Within PBE, CsCl-type CoFe is found to have a maximum spin magnetic moment on a single atom of 2.780 μB. Measurements on it find an ordered moment of 3.05 μB (ordered CsCl type, for Fe, approximate).
Within optB86b-vdW, LaGa2 in Imma is found to have a calculated band gap of 0.00 eV. As measured, LaGa2 (P6/mmm) has a band gap of 0 eV (a metal, no gap).
The (010) surface plane of B3AlP2As2 in Cm, #8 (8.5 Å thin film) was studied in PBEsol, where its EA equals 4.81 eV.
A sheet of Ge2SSe in P21/m (1 layer) was studied in WC, where its effective mass of electrons equals 0.27 mₑ.